{"formula": "monoclinic RbAgCrTe₃", "sg": "P2₁/m", "xc": "r2SCAN+rVV10", "formation energy [eV atom⁻¹]": -0.55}
{"formula": "Ce2Br5Cl", "sg": "Pm", "xc": "r2SCAN+U", "formation energy [eV atom⁻¹]": -2.32}